gas-phase reaction ScCp2(OH) → ScCp2 + OH | a collision-limit estimate on ωB97M(2)//PBE0-D3(BJ) (remark: not checked against measurements) | upper-bound log10 k(p→∞) at 200 °C, with k in s⁻¹: -36.9 | upper-bound log10 k(p→∞) at 300 °C, with k in s⁻¹: -27.4 | upper-bound log10 k(p→∞) at 400 °C, with k in s⁻¹: -20.8
the gas-phase reaction AlH3(thf) → AlH3 + THF, thf: tetrahydrofuran | a collision-limit estimate on PBE0-D3(BJ) (remark: not checked against measurements) | upper-bound log10 k(p→∞) at 200 °C, with k in s⁻¹: 6.0 | upper-bound log10 k(p→∞) at 300 °C, with k in s⁻¹: 8.0 | upper-bound log10 k(p→∞) at 400 °C, with k in s⁻¹: 9.3
gas-phase reaction SbCl2(NMe2) → SbCl2 + NMe2 | a collision-limit estimate on ωB97M(2)//PBE0-D3(BJ) (remark: not checked against measurements) | upper-bound log10 k(p→∞) at 200 °C, with k in s⁻¹: -7.8 | upper-bound log10 k(p→∞) at 300 °C, with k in s⁻¹: -3.1 | upper-bound log10 k(p→∞) at 400 °C, with k in s⁻¹: 0.1
gas-phase reaction GaH2(OMe) → GaH2 + OMe | a collision-limit estimate on r2SCAN-D4//PBE0-D3(BJ) (remark: not checked against measurements) | upper-bound log10 k(p→∞) at 200 °C, with k in s⁻¹: -22.9 | upper-bound log10 k(p→∞) at 300 °C, with k in s⁻¹: -15.7 | upper-bound log10 k(p→∞) at 400 °C, with k in s⁻¹: -10.8
the gas-phase reaction GaF3(OH2) → GaF3 + H2O | a collision-limit estimate on CCSD(T)//PBE0-D3(BJ) (remark: not checked against measurements) | upper-bound log10 k(p→∞) at 200 °C, with k in s⁻¹: 5.1 | upper-bound log10 k(p→∞) at 300 °C, with k in s⁻¹: 7.0 | upper-bound log10 k(p→∞) at 400 °C, with k in s⁻¹: 8.4
gas-phase reaction ZrCl3(NC4H8) → ZrCl3 + NC4H8, NC4H8: pyrrolidino | a collision-limit estimate on ωB97M(2)//PBE0-D3(BJ) (remark: not checked against measurements) | upper-bound log10 k(p→∞) at 200 °C, with k in s⁻¹: -22.8 | upper-bound log10 k(p→∞) at 300 °C, with k in s⁻¹: -15.5 | upper-bound log10 k(p→∞) at 400 °C, with k in s⁻¹: -10.4
gas-phase reaction InF2 → InF + F | a collision-limit estimate on ωB97M(2)//PBE0-D3(BJ) (remark: not checked against measurements) | upper-bound log10 k(p→∞) at 200 °C, with k in s⁻¹: -11.9 | upper-bound log10 k(p→∞) at 300 °C, with k in s⁻¹: -7.2 | upper-bound log10 k(p→∞) at 400 °C, with k in s⁻¹: -3.8
the gas-phase reaction TiF4(SMe2) → TiF4 + Me2S | a collision-limit estimate on ωB97M-V//PBE0-D3(BJ) (remark: not checked against measurements) | upper-bound log10 k(p→∞) at 200 °C, with k in s⁻¹: 11.9 | upper-bound log10 k(p→∞) at 300 °C, with k in s⁻¹: 12.9